cubic Cu4 Ir1 Ta1 (F-43m, cubic) was studied in DFT-HSE06 (remark: without LO-TO splitting), where its highest Γ-point phonon frequency equals 389 cm⁻¹.